With r2SCAN+U, we obtain for NiCo2RhO6 (R3) an electrons per atom (filled shells, O 2p) of 5.0 and a band centre from the Fermi level (filled shells, O 2p) of -4.02 eV.
Calculations on Na₂MgCdF₆ (P2₁/c, No. 14) with DFT-r2SCAN yield a mean electron mass of 0.58 m_e.
Calculations on TbLuCu₂O₂Se₂ (P4mm, No. 99) with DFT-r2SCAN yield an electron mass (in the ab plane) of 0.22 m_e and an electron mass (along c) of 0.39 m_e.
With DFT-r2SCAN, we obtain for La₂RuAgGa (P2₁/m, No. 11) an electrons per atom (filled shells, La 5d) of 2.1, a band centre from the Fermi level (filled shells, La 5d) of -2.03 eV, an electrons per atom (filled shells, La 4f) of 0.2, a band centre from the Fermi level (filled shells, La 4f) of -1.62 eV, an electrons per atom (filled shells, Ru 4d) of 7.4 and a band centre from the Fermi level (filled shells, Ru 4d) of -2.08 eV.
With DFT-r2SCAN, we obtain for CaMg6Ag6 (Immm) an interband ε2 (0.5 eV) of 131, an interband ε2 (0.75 eV) of 47, an interband ε2 (1 eV) of 36, an interband ε2 (1.25 eV) of 21, an interband ε2 (1.5 eV) of 11 and an interband ε2 (2 eV) of 5.3.
Calculations on Ca₂PtGa₂ (C2/m, No. 12) with DFT-r2SCAN yield an electrons per atom (filled shells, Pt 5d) of 9.1, a band centre from the Fermi level (filled shells, Pt 5d) of -3.45 eV, an electrons per atom (filled shells, Ga 4s) of 1.4, a band centre from the Fermi level (filled shells, Ga 4s) of -6.20 eV, an electrons per atom (filled shells, Ga 4p) of 2.7 and a band centre from the Fermi level (filled shells, Ga 4p) of -2.19 eV.
Calculations on La₅Sn (Cmmm, No. 65) with DFT-r2SCAN yield a log moment slope with log volume of 16.7 and a hydrostatic bulk modulus of 32.4 GPa.
With DFT-r2SCAN, we obtain for Sc3Co6Si2 (Im-3m) a magnetisation of 0.51 T and a spin polarisation at Fermi level of -9 %.